Computed values

Calculations on SiC (space group No. 194) with rev-vdW-DF2 yield a ρ of 2.289 g cm⁻³, an avg. NN distance r_NN of 1.788 Å, an a-axis length of 3.097 Å, a length of lattice vector c of 7.006 Å and an avg. NN distance at the Si site (3 neighbors) of 1.788 Å. In experiments on SiC (6H, P63mc), the density is 3.21 g/cm³ (calculated from cell, X-ray).

Calculations on L21 AuCuZn₂ with DFT-PBEsol yield a ρ of 11.66 g cm⁻³, an avg. NN distance r_NN of 2.625 Å, an a-axis length of 6.063 Å and an avg. NN distance at the Cu site (8 neighbors) of 2.625 Å. Measurements on it find a = 6.112 Å (Cu2MnAl type).

With PBE+D3(BJ), we obtain for BaCl2 (space group P-3m1) a ρ of 3.295 g cm⁻³, an avg. NN distance r_NN of 3.069 Å, an a-axis length of 4.755 Å and a shortest interatomic distance involving Ba of 3.069 Å. When BaCl2 (α, Pnma) is measured, the density is 3.856 g/cm³.

With DFT-PBEsol, we obtain for CaCl₂ (space group No. 225) (under biaxial strain of +3% in the (001) plane) a ρ of 2.414 g cm⁻³, an avg. NN distance r_NN of 2.917 Å, a shortest Cl–X distance (X in the first shell) of 2.917 Å, a distance from Cl to its farthest first-shell neighbor of 2.917 Å and a strain component in the direction normal to (001) of -0.978 %. Experimentally, unstrained CaCl2 (hydrophilite, Pnnm) has a density of 2.15 g/cm³.

With DFT-PBE, we obtain for NaAuClBr (space group No. 160) a ρ of 4.573 g cm⁻³, an avg. NN distance r_NN of 2.659 Å, an a-axis length of 4.515 Å, a length of lattice vector c of 20.69 Å and an avg. NN distance at the Au site (6 neighbors) of 3.221 Å.

With DFT-PBE, we obtain for GaAl₂BBi₄ (space group No. 156) a ρ of 6.668 g cm⁻³, an avg. NN distance r_NN of 2.641 Å, an a-axis length of 4.376 Å, a length of lattice vector c of 14.57 Å and a mean radius of the first coordination shell around the bismuth site of 2.693 Å.

Calculations on AuInSe₂ (space group No. 140) with DFT (LDA) yield a ρ of 9.211 g cm⁻³, an avg. NN distance r_NN of 2.717 Å, an a-axis length of 7.170 Å, a length of lattice vector c of 6.588 Å and an avg. NN distance at the Au site (14 neighbors) of 3.248 Å.

Calculations on CuAu-I ordered InGaAs2 (space group P-4m2) with DFT-PBE yield a ρ of 5.223 g cm⁻³, an avg. NN distance r_NN of 2.553 Å, an a-axis length of 4.210 Å, a length of lattice vector c of 5.997 Å and a shortest interatomic distance involving Ga of 2.519 Å.

Calculations on Ge₄SSe₂Te (space group No. 8) with r²SCAN+rVV10 yield a ρ of 5.194 g cm⁻³, an avg. NN distance r_NN of 2.526 Å, an a-axis length of 9.164 Å, a b lattice parameter of 7.682 Å, a length of lattice vector c of 11.94 Å and an interaxial angle β in the conventional cell of 112.3 degrees.

Calculations on NbWO₅ (space group No. 26) with DFT-PBE yield a ρ of 4.726 g cm⁻³, an avg. NN distance r_NN of 1.852 Å, an a-axis length of 3.623 Å, a b lattice parameter of 5.752 Å, a length of lattice vector c of 12.03 Å and an avg. NN distance at the Nb site (5 neighbors) of 1.956 Å.

Calculations on HfGeSi₂O₈ (space group No. 47) with DFT-r2SCAN yield a ρ of 6.373 g cm⁻³, an avg. NN distance r_NN of 1.832 Å, an a-axis length of 2.859 Å, a b lattice parameter of 6.251 Å, a length of lattice vector c of 6.346 Å and an avg. NN distance at the Ge site (6 neighbors) of 1.889 Å.

Calculations on AlNO₄ (space group No. 154) with DFT-PBE yield a ρ of 2.832 g cm⁻³, an avg. NN distance r_NN of 1.449 Å, an a-axis length of 4.492 Å, a length of lattice vector c of 10.57 Å and an avg. NN distance at the N site (4 neighbors) of 1.380 Å.